Computed values

Compound & Space group & Case & Theory & Lower P vibrational frequency ħω normal to the jump path in a rigid host lattice [meV] & ħω of P (stiffer of two modes perpendicular to the path, fixed host) [meV] \\
\hline
iridium monosilicide & Pnma & interstitial phosphorus (P_i) diffusion, ground state P on an Si site with that Si atom ejected, highest saddle for diffusion in the (001) plane, P coordinated by 1 Si and 4 Ir, host Si relaxed off lattice sites & r2SCAN & 40 & 65 \\